When Ta<sub>2</sub>O<sub>5</sub> [Cmmm] (relaxed from Cmmm) is calculated with DFT (r2SCAN), the softest optical mode frequency at q = 0 (negative if unstable) is -34.06 1/cm.
When CaGa<sub>2</sub>O<sub>4</sub> [Cmcm] is calculated with MACE-MPA-0 (machine-learned potential), the softest optical mode frequency at q = 0 (negative if unstable) is -119.3 1/cm.
We ran HSEsol on CdY<sub>3</sub>N [Pm-3m] and found that its softest optical mode frequency at q = 0 (negative if unstable) is 104.3 1/cm.
When MgZr<sub>2</sub>Ti [P4/mmm] is calculated with EAM (force field), the softest optical mode frequency at q = 0 (negative if unstable) is 92.37 1/cm.
When TiCr<sub>5</sub> [C2/m] (under biaxial strain of -1.6% in the (010) plane) is calculated with DFT-PBEsol, the softest optical mode frequency at q = 0 (negative if unstable) is 227.6 1/cm.
When Ti<sub>2</sub>MoNi [P4/mmm] is calculated with DFT-PBEsol, the softest optical mode frequency at q = 0 (negative if unstable) is 114.4 1/cm.
When CrIrTe [Cmcm] (applied [010]–[001] shear of +1.2%) is calculated with r2SCAN+D3(BJ), the softest optical mode frequency at q = 0 (negative if unstable) is 78.84 1/cm.
We ran hybrid DFT (HSE06) on Ti4RhCu [Cmmm] and found that its softest optical mode frequency at q = 0 (negative if unstable) is 131.0 1/cm.
We ran DFT-PBEsol on cubic perovskite BaZrO<sub>3</sub> (uniaxial [001] strain of -1%) and found that its softest optical mode frequency at q = 0 (negative if unstable) is 85.26 1/cm, its ⟨ε<sub>∞</sub>⟩ is 4.935, its direction-averaged n(0) is 2.221 and its birefringence Δn (n<sub>e</sub> − n<sub>o</sub>) is 0.005. Measurements on unstrained BaZrO3 (Pm-3m) find an electronic permittivity of 4.
When GdSnAl<sub>3</sub> [I4mm] is calculated with hybrid DFT (HSE06), the softest optical mode frequency at q = 0 (negative if unstable) is 69.51 1/cm.
We ran DFT (LDA) on Cu<sub>2</sub>SnS<sub>3</sub> [Imm2] (under an applied pressure of 12 GPa) and found that its softest optical mode frequency at q = 0 (negative if unstable) is 49.87 1/cm.
We ran DFT (LDA) on MgAl2Se4 [I-42m] (+3% biaxial strain in the (001) plane, other dimensions held) and found that its softest optical mode frequency at q = 0 (negative if unstable) is 89.43 1/cm, its ⟨ε<sub>∞</sub>⟩ is 5.732, its direction-averaged n(0) is 2.394 and its birefringence Δn (n<sub>e</sub> − n<sub>o</sub>) is -0.091.
We ran SevenNet-0 (machine-learned potential) on Hg<sub>3</sub>Pb<sub>2</sub>Se<sub>5</sub> [R3m] and found that its softest optical mode frequency at q = 0 (negative if unstable) is 10.01 1/cm.
We ran DFT (r2SCAN) on Pt<sub>2</sub>AuZn<sub>3</sub> [P4/mmm] and found that its softest optical mode frequency at q = 0 (negative if unstable) is 42.24 1/cm.
When V<sub>5</sub>Ni [Cmmm] is calculated with SevenNet-0 (machine-learned potential), the softest optical mode frequency at q = 0 (negative if unstable) is 48.70 1/cm.
We ran EAM (force field) on Pt<sub>3</sub>Au<sub>2</sub>Cu [P-3m1] (uniaxial [1-100] strain of -1%) and found that its softest optical mode frequency at q = 0 (negative if unstable) is 29.76 1/cm.
We ran hybrid DFT (HSE06) on InGa<sub>2</sub>BSb<sub>3</sub>P [Cm] and found that its softest optical mode frequency at q = 0 (negative if unstable) is 34.54 1/cm.
We ran hybrid DFT (HSE06) on ZrVO<sub>4</sub> [Pc] and found that its softest optical mode frequency at q = 0 (negative if unstable) is 138.7 1/cm.
We ran MACE-MPA-0 (machine-learned potential) on PbCdSn2S4 [P2/m] and found that its softest optical mode frequency at q = 0 (negative if unstable) is 24.99 1/cm.
We ran DFT-PBEsol on HfIr2 [Cmmm] and found that its softest optical mode frequency at q = 0 (negative if unstable) is 83.62 1/cm.
When Heusler TiFe<sub>2</sub>Sn is calculated with HSEsol, the softest optical mode frequency at q = 0 (negative if unstable) is 249.6 1/cm.
We ran vdW-DF-C09 on argutite (GeO<sub>2</sub>) and found that its softest optical mode frequency at q = 0 (negative if unstable) is 89.39 1/cm.
When PbSnSSe [P2/m] (under biaxial strain of +1.6% in the (010) plane) is calculated with DFT (LDA), the softest optical mode frequency at q = 0 (negative if unstable) is -69.73 1/cm.
When NiWSe<sub>4</sub> [P2/c] is calculated with hybrid DFT (HSE06), the softest optical mode frequency at q = 0 (negative if unstable) is -62.72 1/cm.